First-principles data

We ran HSE06 hybrid DFT on an O vacancy in amorphous In-Ga oxide (In:Ga = 1:1) (Fermi level at the conduction band minimum, against ½O2) (remark: a learned potential made the glass; not checked against measurements; some of its traps are shallow in r2SCAN, and may ionise in a larger cell) and found that its site-to-site standard deviation of the formation energy in charge state 0 is 0.47 eV.